{"formula": "TiNb3N4", "sg": "Pm-3m", "xc": "DFT (r2SCAN)", "G-modulus [GPa]": 148, "E [GPa]": 383, "negative ratio of transverse to axial strain": 0.30, "ρ [g/cm3]": 7.60, "bulk modulus −V(∂P/∂V) [GPa]": 319, "elastic anisotropy (universal index)": 1.2}
{"formula": "triclinic C17H12N2", "sg": "P-1", "xc": "hybrid DFT (HSE06)", "theoretical VBM–CBM gap [eV]": 3.5}
{"formula": "Ca2PdPtGe4", "sg": "Amm2", "xc": "DFT (r2SCAN)", "Pd–Ge nearest-neighbor distance [Å]": 2.60, "Pt–Ge nearest-neighbor distance [Å]": 2.60, "Ca–Pd nearest-neighbor distance [Å]": 2.96, "Ca–Pt nearest-neighbor distance [Å]": 2.96}
{"formula": "rhombohedral RbLi2ScBr6 (rubidium lithium scandium bromide)", "sg": "R-3", "xc": "r2SCAN with spin–orbit coupling", "spin splitting ΔE_VB [meV]": 0.00, "k-linear spin-splitting coefficient of the valence band [eV Å]": 0.00, "spin-splitting energy ΔE (CB) [meV]": 0.00, "linear spin-splitting coefficient of the conduction band [eV Å]": 0.00}
{"formula": "orthorhombic Na2LiAlAs2 (sodium lithium aluminum arsenide)", "sg": "Cmce", "xc": "hybrid DFT (HSE06)", "theoretical E_g^dir [eV]": 2.11, "theoretical E_g (with SOC) [eV]": 2.04}
{"formula": "Li4Sm3Ge4", "sg": "Immm", "xc": "DFT (r2SCAN)", "elastic tensor component C11 [GPa]": 139, "elastic tensor component C12 [GPa]": 44.6, "elastic tensor component C13 [GPa]": 24.5, "elastic tensor component C22 [GPa]": 102, "elastic tensor component C23 [GPa]": 22.6, "elastic tensor component C33 [GPa]": 152}
{"formula": "HfZrBiSb", "sg": "P-3m1", "xc": "r2SCAN+rVV10", "unscreened Drude plasma frequency ħω_p [eV]": 2.34, "lowest bare plasma energy over all polarisations [eV]": 1.87, "ħω of the lowest plasmon [eV]": 17.08, "percentage of solar radiation absorbed by an opaque slab [%]": 48, "visible light transmittance of a 10 nm film [%]": 30, "spectral width of the indefinite-permittivity range [eV]": 0.00}
{"formula": "hexagonal Mg3Ir2In3 intermetallic", "sg": "P-62m", "xc": "DFT (r2SCAN)", "V/N [A^3/atom]": 19}
{"formula": "orthorhombic La2RhPtIn4 intermetallic", "sg": "Amm2", "xc": "DFT (r2SCAN)", "σ_abs/V for a small spherical nanoparticle in water at λ = 400–700 nm [μm²/μm³]": 14, "σ_abs/V for a small spherical nanoparticle in water at λ = 700–1350 nm [μm²/μm³]": 5.8}
{"formula": "orthorhombic Ga2AmSe4 (gallium americium selenide)", "sg": "Cccm", "xc": "r2SCAN+rVV10", "absolute local spin moment on Am including SOC [μB]": 6.44}
{"formula": "tetragonal Zr2PtGe2 (zirconium platinum germanide)", "sg": "P4/mbm", "xc": "DFT (r2SCAN)", "CIE 1976 lightness": 74, "colour parameter a*": 0.00, "CIELAB b*": 2, "CIELAB chroma C*": 2}
{"formula": "Zr2TiGa", "sg": "P4/mmm", "xc": "DFT (r2SCAN)", "σ_abs/V for a small spherical nanoparticle in water at λ = 400–700 nm [μm²/μm³]": 13, "σ_abs/V for a small spherical nanoparticle in water at λ = 700–1350 nm [μm²/μm³]": 4.4}